Compound & Space group & System & Method & Remark & Result \\
\hline
CaCdTe2O8 & P2/c & - & r2SCAN & - & modulus of rigidity 44 GPa; E 116 GPa \\
Ru2ZrGe & Fm-3m & - & r2SCAN+rVV10 & - & mass per unit volume 10.06 g/cm3; energy above the convex hull of competing phases -19 meV/atom; atomization energy per atom 6.51 eV per atom \\
wolframite-type ScTaO4 & - & magnesium-for-scandium substitution (Mg_Sc) & derived from HSE06, and from the study of a defect (r2SCAN, against HSE06's band edges, with one trapped carrier's self-interaction removed) & - & depth of the dopant acceptor level from the nearest band edge 1.03 eV \\
Be(HCO3)2 & P4_122 & - & HSE06 & - & calculated min. direct gap 8.11 eV \\
Os2IrP6 & Pnnm & (001) facet & r2SCAN & - & specific surface energy 1.52 J m-2 \\
PdGe2Te2I2Br2 & P-3m1 & - & rev-vdW-DF2 & - & magnetization M 0.00 Bohr magnetons per atom \\
Rh4Pd2Pt & R-3m & - & r2SCAN & - & modulus of rigidity 103 GPa; E 272 GPa \\
Mo5O12 & P2_13 & - & HSE06 & - & ΔE_f -1.91 eV per atom \\
Ca4Al2Sb2Se3 & P-3m1 & - & r2SCAN & - & calculated E_g 0.50 eV \\
Mn3Al2Si4 & C2 & - & r2SCAN & - & largest site-resolved magnetic moment 1.07 μ_B; μ_0M_s 0.00 T \\
Zn2PtRu3O12 & Cmmm & - & r2SCAN & - & mass per unit volume 7.11 g/cm3; energy above the convex hull of competing phases 49 meV/atom; atomization energy per atom 4.47 eV per atom; density of states at the Fermi level 0.39 per eV per atom \\
CsCuHgSnS4 & C2 & - & r2SCAN+rVV10 & - & calculated min. direct gap 2.15 eV \\
CuCrO4 & P-1 & - & r2SCAN+U+rVV10 & - & largest site-resolved magnetic moment 0.72 μ_B; μ_0M_s 0.00 T; energy advantage of parallel spin alignment over the best alternative arrangement -6 meV per magnetic atom \\
LiAl2TaW2N6 & C222_1 & (001) facet & r2SCAN & - & specific surface energy 2.72 J m-2 \\
LaTmO2Te & I4mm & hydrogen interstitial (H_i) & the study of a defect (r2SCAN, against HSE06's band edges) & - & defect formation energy for a midgap Fermi level, minimized over the allowed atomic chemical potentials 1.36 eV; E_f(H_i⁺, E_F = E_VBM) 0.91 eV \\
Sc6Ru6Ga17 & Fm-3m & - & r2SCAN & - & mass per unit volume 7.20 g/cm3; energy above the convex hull of competing phases 27 meV/atom; atomization energy per atom 4.39 eV per atom; density of states at the Fermi level 0.34 per eV per atom \\
Li2HfCl6 & P-31m & - & HSE06+D3 & - & calculated E_g 5.07 eV \\
Ru2O5 & P42/mnm & - & r2SCAN & - & compression modulus 52 GPa \\
MgHgTe2 & R3m & - & HSEsol & - & volume per atom 33.5 Å^3/atom \\
CsTbTeCl2 & Pnma & (101) facet, against: Si & HSE06, as a correction to r2SCAN+rVV10 & 4f levels left out & ionisation potential at the HSE06 level 4.93 eV; electron affinity χ calculated with HSE06 2.35 eV \\
In3GaN4 & P63mc & (11-20) surface & r2SCAN+rVV10 & - & specific surface energy 1.79 J m-2 \\
Cs2NaTaTe4 & P4_2/nnm & - & r2SCAN+rVV10 & - & ΔE_f -0.90 eV per atom \\
RbSc2Hf4B10O2 & P-6m2 & - & r2SCAN & - & magnetization M 0.00 Bohr magnetons per atom \\
Fe2O2(TeO3) & P-1 & - & r2SCAN+U & - & magnetization M 0.00 Bohr magnetons per atom \\